formula & space group & system & functional & remark & result \\
\hline
Ti7Ga2O6 & C2/m & - & GGA-PBEsol & - & mean atomic volume 12 Å3/atom \\
MgZn$_4$S$_3$Se$_2$ & R3m & - & HSE06 hybrid DFT & - & calculated energy gap 2.6 eV \\
Mn$_6$BSi$_2$ & P$\bar{6}$2m & treated as non-magnetic & DFT-LDA & - & calculated energy gap 0.0 eV \\
CB$_4$Cl$_6$O & R3m & [11$\bar{2}$0]–[0001] shear strain: +1.5% & r2SCAN+D3(BJ) & doubtful: the result may have an error that comes from the set-up or the analysis & harmonic mean of the directional hole effective masses 6.173 mₑ \\